Simulation summary

compound, symmetry, case, theory, remark, result
hexagonal NbWS2Se2, P-6m2, "Br_S, on 1 of 8 sublattice sites", rev-vdW-DF2, -, average DOS within approximately ±0.4 eV of the Fermi level 0.468 states/eV per atom
trigonal NbW2MoSe8, P3m1, -, GFN1-xTB (tight binding), -, average DOS within approximately ±0.4 eV of the Fermi level 0.300 states/eV per atom
B2 HfCo, Pm-3m, -, PBEsol, not the ground state, average DOS within approximately ±0.4 eV of the Fermi level 1.000 states/eV per atom; spin polarisation of the electronic states near the Fermi level -5.13 %
trigonal Sr3Nb2TiO9, P-3m1, "V_Sr⁰ (site 1 of 2), 30-atom simulation cell", PBEsol, -, average DOS within approximately ±0.4 eV of the Fermi level 0.181 states/eV per atom
Ti2NbAl9, C2/m, "Ga substituting for Al (site 1 of 4), 1 in 18", PBE, doubtful: it relaxed to a cell whose proportions differ from the given one's by over 8%, average DOS within approximately ±0.4 eV of the Fermi level 0.362 states/eV per atom
hexagonal TaB2, -, "Pb_Ta, on 1 of 8 sublattice sites", r2SCAN, -, average DOS within approximately ±0.4 eV of the Fermi level 0.347 states/eV per atom
monoclinic Hf3Ti2MoN6, Pm, -, PBEsol, -, average DOS within approximately ±0.4 eV of the Fermi level 0.370 states/eV per atom
orthorhombic HfNbC2, Pmmm, "Y_Hf, +0.8% equibiaxial strain in (100) ∥ cubic {110}, replacing 1 in every 8", r2SCAN, -, average DOS within approximately ±0.4 eV of the Fermi level 0.260 states/eV per atom
trigonal Ta2TiMoC2, P3m1, -, WC, -, average DOS within approximately ±0.4 eV of the Fermi level 0.529 states/eV per atom
CuGaS2, Cm, "Mg substituting for Cu, under -1% of biaxial strain in the (10-10) plane, 25% Mg", LDA, -, average DOS within approximately ±0.4 eV of the Fermi level 0.189 states/eV per atom
TaWN2, P-6m2, -, WC+SOC, -, average DOS within approximately ±0.4 eV of the Fermi level 0.387 states/eV per atom
trigonal Ge2Ti2Te5, P-3m1, -, LDA, -, average DOS within approximately ±0.4 eV of the Fermi level 0.667 states/eV per atom
LaAuSb2, P4/nmm, -, PBEsol, -, average DOS within approximately ±0.4 eV of the Fermi level 0.287 states/eV per atom
Ti2CN, R-3m, "neutral Ti vacancy (next to 6 C), 32-atom cell", PBE, -, average DOS within approximately ±0.4 eV of the Fermi level 0.285 states/eV per atom
orthorhombic W2MoSi6, Fmmm, "Zr_W, on 1 of 6 sublattice sites", PBE, -, average DOS within approximately ±0.4 eV of the Fermi level 0.214 states/eV per atom
monoclinic Zr6CN5, P2/m, "V_Zr⁰ (site 3 of 4), 24-atom simulation cell", r2SCAN, -, average DOS within approximately ±0.4 eV of the Fermi level 0.193 states/eV per atom
trigonal Zr2Pt3S2Se8, P-3m1, "P_S, on 1 of 6 sublattice sites", PBE+D3(BJ), -, average DOS within approximately ±0.4 eV of the Fermi level 0.194 states/eV per atom
beta-Ti3Au, Pm-3n, "Li substituting for Au, 1 in 8", optB86b-vdW, -, average DOS within approximately ±0.4 eV of the Fermi level 1.206 states/eV per atom
LiAuSn, P63/mmc, -, PBE, -, average DOS within approximately ±0.4 eV of the Fermi level 0.282 states/eV per atom
BaSrBi5Sb, P4/mmm, -, r2SCAN, doubtful, average DOS within approximately ±0.4 eV of the Fermi level 0.535 states/eV per atom
tetragonal ZrHfN2, P4/mmm, -, PBEsol, -, average DOS within approximately ±0.4 eV of the Fermi level 0.301 states/eV per atom
tetragonal YCuAs2, P4/nmm, -, PBEsol, -, average DOS within approximately ±0.4 eV of the Fermi level 0.243 states/eV per atom
NbSiC2, P3m1, "neutral Si vacancy (site 2 of 2), 32-atom cell", PBEsol, -, average DOS within approximately ±0.4 eV of the Fermi level 0.331 states/eV per atom
rhombohedral TaW2N3, R32, -, PBEsol, -, average DOS within approximately ±0.4 eV of the Fermi level 0.444 states/eV per atom
TiP-type HfP, -, "Se_P (site 2 of 2), on 1 of 16 sublattice sites", LDA, -, average DOS within approximately ±0.4 eV of the Fermi level 0.312 states/eV per atom
SnPt2Se6, P-3m1, "neutral O interstitial, 36-atom cell", rev-vdW-DF2, -, average DOS within approximately ±0.4 eV of the Fermi level 0.212 states/eV per atom
MnZn5O6, P3m1, "Ga substituting for Zn (site 4 of 5), 6.67% Ga", PBEsol, doubtful, average DOS within approximately ±0.4 eV of the Fermi level 0.067 states/eV per atom; spin polarisation of the electronic states near the Fermi level 38.29 %
monoclinic NbSSe, Pm, -, r²SCAN+D3(BJ), doubtful, average DOS within approximately ±0.4 eV of the Fermi level 0.587 states/eV per atom
trigonal VAlBi, P3_112, -, PBE, -, average DOS within approximately ±0.4 eV of the Fermi level 0.630 states/eV per atom; spin polarisation of the electronic states near the Fermi level 12.25 %; largest local magnetic moment (spin contribution) 0.748 μB
ZrTaB4, P6/mmm, -, WC, -, average DOS within approximately ±0.4 eV of the Fermi level 0.229 states/eV per atom
tetragonal YRu2Si2, I4/mmm, -, rev-vdW-DF2, -, average DOS within approximately ±0.4 eV of the Fermi level 0.494 states/eV per atom
tetragonal HfTi2N3, I4/mmm, "V_N⁰ (next to 1 Hf and 5 Ti), 30-atom simulation cell", r2SCAN, -, average DOS within approximately ±0.4 eV of the Fermi level 0.402 states/eV per atom